Au₄Ag in I4/mmm / DFT (r2SCAN) / volume per atom: 17.5 A^3/atom
CsNa₂InCl₆ in R3 / DFT-PBEsol / volume per atom: 28.4 A^3/atom
TaPd6Sn in P4/mmm / DFT (r2SCAN) / volume per atom: 15.6 A^3/atom
Sc₂AlN₃ in I4/mmm, at 4.5 GPa / DFT (r2SCAN) / volume per atom: 10.3 A^3/atom